First-principles data

DFT (r2SCAN) gives YMnSi (space group P4/nmm) a mean phonon frequency ⟨ω⟩ for Y atoms of 143 cm-1, a mean phonon frequency ⟨ω⟩ for Mn atoms of 184 cm-1 and a mean phonon frequency ⟨ω⟩ for Si atoms of 271 cm-1.

DFT (r2SCAN) gives HfTi5N5 (space group C2/m) a mean phonon frequency ⟨ω⟩ for Hf atoms of 163 cm-1, a mean phonon frequency ⟨ω⟩ for Ti atoms of 261 cm-1 and a mean phonon frequency ⟨ω⟩ for N atoms of 533 cm-1.

DFT (r2SCAN) gives Mg2CdZnS4 (space group I-42m) a mean phonon frequency ⟨ω⟩ for Mg atoms of 262 cm-1, a mean phonon frequency ⟨ω⟩ for Cd atoms of 100 cm-1, a mean phonon frequency ⟨ω⟩ for Zn atoms of 145 cm-1 and a mean phonon frequency ⟨ω⟩ for S atoms of 250 cm-1.

DFT (r2SCAN) gives RaAc2PtO5 (space group P4/mbm) a mean phonon frequency ⟨ω⟩ for Ra atoms of 63 cm-1, a mean phonon frequency ⟨ω⟩ for Pt atoms of 148 cm-1, a mean phonon frequency ⟨ω⟩ for Ac atoms of 109 cm-1 and a mean phonon frequency ⟨ω⟩ for O atoms of 349 cm-1.

r²SCAN+rVV10 predicts that VTe2 (space group C2/m) has a mean phonon frequency ⟨ω⟩ for V atoms of 175 cm-1 and a mean phonon frequency ⟨ω⟩ for Te atoms of 109 cm-1.

DFT (r2SCAN) predicts that BeGeAsP (space group I212121) has a mean phonon frequency ⟨ω⟩ for Be atoms of 498 cm-1, a mean phonon frequency ⟨ω⟩ for Ge atoms of 202 cm-1, a mean phonon frequency ⟨ω⟩ for As atoms of 189 cm-1 and a mean phonon frequency ⟨ω⟩ for P atoms of 309 cm-1.

DFT (r2SCAN) gives BaPr2CuO5 (space group P4/mbm) a mean phonon frequency ⟨ω⟩ for Ba atoms of 91 cm-1, a mean phonon frequency ⟨ω⟩ for Pr atoms of 150 cm-1, a mean phonon frequency ⟨ω⟩ for Cu atoms of 230 cm-1 and a mean phonon frequency ⟨ω⟩ for O atoms of 352 cm-1.

DFT (r2SCAN) gives CuScOS (space group R-3m) a mean phonon frequency ⟨ω⟩ for Cu atoms of 122 cm-1, a mean phonon frequency ⟨ω⟩ for Sc atoms of 241 cm-1, a mean phonon frequency ⟨ω⟩ for O atoms of 411 cm-1 and a mean phonon frequency ⟨ω⟩ for S atoms of 260 cm-1.

DFT (r2SCAN) predicts that CuMg3Sn2S8 (space group Imm2) has a mean phonon frequency ⟨ω⟩ for Cu atoms of 119 cm-1, a mean phonon frequency ⟨ω⟩ for Mg atoms of 241 cm-1, a mean phonon frequency ⟨ω⟩ for Sn atoms of 128 cm-1 and a mean phonon frequency ⟨ω⟩ for S atoms of 236 cm-1.

DFT (r2SCAN) gives Nb6AlTe (space group Pm-3) a mean phonon frequency ⟨ω⟩ for Nb atoms of 156 cm-1, a mean phonon frequency ⟨ω⟩ for Al atoms of 273 cm-1 and a mean phonon frequency ⟨ω⟩ for Te atoms of 147 cm-1.

DFT (r2SCAN) predicts that CuAlF6 (space group R-3) has a mean phonon frequency ⟨ω⟩ for Cu atoms of 289 cm-1, a mean phonon frequency ⟨ω⟩ for Al atoms of 433 cm-1 and a mean phonon frequency ⟨ω⟩ for F atoms of 343 cm-1.

DFT (r2SCAN) gives MgGaAlO4 (space group P4122) a mean phonon frequency ⟨ω⟩ for Mg atoms of 370 cm-1, a mean phonon frequency ⟨ω⟩ for Ga atoms of 245 cm-1, a mean phonon frequency ⟨ω⟩ for Al atoms of 450 cm-1 and a mean phonon frequency ⟨ω⟩ for O atoms of 495 cm-1.

DFT (r2SCAN) predicts that YBiO4 (space group P21/c) has a mean phonon frequency ⟨ω⟩ for Y atoms of 177 cm-1, a mean phonon frequency ⟨ω⟩ for Bi atoms of 157 cm-1 and a mean phonon frequency ⟨ω⟩ for O atoms of 404 cm-1.

DFT (r2SCAN) predicts that RhAsO4 (space group I41md) has a mean phonon frequency ⟨ω⟩ for Rh atoms of 277 cm-1, a mean phonon frequency ⟨ω⟩ for As atoms of 273 cm-1 and a mean phonon frequency ⟨ω⟩ for O atoms of 499 cm-1.

r²SCAN+rVV10 predicts that ZnInAlTe4 (space group I-4) has a mean phonon frequency ⟨ω⟩ for Zn atoms of 135 cm-1, a mean phonon frequency ⟨ω⟩ for In atoms of 118 cm-1, a mean phonon frequency ⟨ω⟩ for Al atoms of 280 cm-1 and a mean phonon frequency ⟨ω⟩ for Te atoms of 105 cm-1.

DFT (r2SCAN) gives Cu2CdGeSe2S2 (space group C2) a mean phonon frequency ⟨ω⟩ for Cu atoms of 113 cm-1, a mean phonon frequency ⟨ω⟩ for Cd atoms of 96 cm-1, a mean phonon frequency ⟨ω⟩ for Ge atoms of 196 cm-1, a mean phonon frequency ⟨ω⟩ for Se atoms of 156 cm-1 and a mean phonon frequency ⟨ω⟩ for S atoms of 266 cm-1.

DFT (r2SCAN) predicts that MgHgS2 (space group R3m) has a mean phonon frequency ⟨ω⟩ for Mg atoms of 249 cm-1, a mean phonon frequency ⟨ω⟩ for Hg atoms of 57 cm-1 and a mean phonon frequency ⟨ω⟩ for S atoms of 237 cm-1.

r²SCAN+U gives Rb2MnO4 (space group Pnma) a ⟨ωph⟩ of 304 cm-1, a Debye temp. (from avg. phonon frequency) of 582 K, a width of the largest phonon bandgap of 443 cm-1, a ZPE of 56.4 meV/atom and a specific heat cv at 298 K of 0.482 J/g·K.

DFT (r2SCAN) predicts that BaZnSi (space group P63/mmc) has a mean phonon frequency ⟨ω⟩ for Ba atoms of 79 cm-1, a mean phonon frequency ⟨ω⟩ for Zn atoms of 132 cm-1 and a mean phonon frequency ⟨ω⟩ for Si atoms of 222 cm-1.

DFT (r2SCAN) predicts that AgPtF6 (space group P-1) has a ⟨ωph⟩ of 276 cm-1, a Debye temp. (from avg. phonon frequency) of 530 K, a width of the largest phonon bandgap of 152 cm-1, a ZPE of 51.4 meV/atom and a specific heat cv at 298 K of 0.399 J/g·K.

r²SCAN+rVV10 gives Na3ErCl6 (space group P21/c) a mean phonon frequency ⟨ω⟩ for Na atoms of 140 cm-1, a mean phonon frequency ⟨ω⟩ for Er atoms of 109 cm-1 and a mean phonon frequency ⟨ω⟩ for Cl atoms of 153 cm-1.

DFT (r2SCAN) gives Ca3B2N4 (space group Pnnm) a mean phonon frequency ⟨ω⟩ for Ca atoms of 202 cm-1, a mean phonon frequency ⟨ω⟩ for B atoms of 774 cm-1 and a mean phonon frequency ⟨ω⟩ for N atoms of 502 cm-1.

r²SCAN+rVV10 predicts that AgC3N2H6S (space group P-1) has a mean phonon frequency ⟨ω⟩ for Ag atoms of 66 cm-1, a mean phonon frequency ⟨ω⟩ for C atoms of 793 cm-1, a mean phonon frequency ⟨ω⟩ for N atoms of 574 cm-1, a mean phonon frequency ⟨ω⟩ for H atoms of 1717 cm-1 and a mean phonon frequency ⟨ω⟩ for S atoms of 237 cm-1.

DFT (r2SCAN) gives Sm3Ga5O12 garnet a mean phonon frequency ⟨ω⟩ for Sm atoms of 144 cm-1, a mean phonon frequency ⟨ω⟩ for Ga atoms of 245 cm-1 and a mean phonon frequency ⟨ω⟩ for O atoms of 453 cm-1.